Computed values

| Crystal | Space group | Case | Functional | Remark | Result |
|---|---|---|---|---|---|
| K<sub>2</sub>SnH<sub>5</sub>F | No. 107 | - | PBEsol | - | photon energy at which the absorption coefficient reaches 10 μm⁻¹ 4.305 eV; reflectance at 589 nm 9.931 %; optical constant n at 589 nm 1.920; extinction coefficient at 589 nm 0.005; optical constant n at 193 nm 1.863; extinction coefficient at 193 nm 1.378 |
| LiCd<sub>2</sub>InSe<sub>4</sub> | No. 121 | +3% equibiaxial strain in (001) | HSE06 | - | perpendicular strain ε<sub>⊥</sub> along the (001) normal -3.958 % |
| MgSc<sub>2</sub>Se<sub>4</sub> | No. 111 | - | PET-OMat-S (machine-learned potential) | without LO-TO splitting | highest optical phonon frequency at Γ 286 1/cm |
| ordered SnSe<sub>1.25</sub>S<sub>0.75</sub> | No. 6 | - | PET-MAD-S 1.6+D3(BJ) (machine-learned potential) | - | formation energy -0.49 eV/atom |
| SbS | P-3m1 | on the lattice of BiS | rev-vdW-DF2 | - | near-Fermi-level density of states (DOS, window half-width ≈ 0.4 eV) 0.156 states/eV per atom |
| MgGaAlSe<sub>3</sub>Te | No. 1 | - | MS2 | doubtful: it includes the strain energy of another functional's geometry | formation energy -0.85 eV/atom |
| RbScHf<sub>2</sub>O<sub>6</sub> | No. 123 | - | PBEsol | - | Debye characteristic temperature from elastic data 474.5 K |
| Mn<sub>2</sub>OsSi | No. 216 | at the lattice parameters of Mn<sub>2</sub>FeSi | WC | - | near-Fermi-level density of states (DOS, window half-width ≈ 0.2 eV) 0.317 states/eV per atom; mean carrier speed at the Fermi energy 2.705 10⁵ m/s; spin polarization P close to the Fermi level 28.77 %; highest spin moment of any atom 2.059 μ_B |